Simulation summary

[DD-r2SCAN] diamond cubic Si [Fd-3m], vacancy of Si next to interstitial O, net spin 1 μB at charge +1 and 0 μB at charge 0: ΔQ (+1/0) = 4.87 amu^½ Å, maximum ionic displacement between the +1 and 0 charge states = 0.56 Å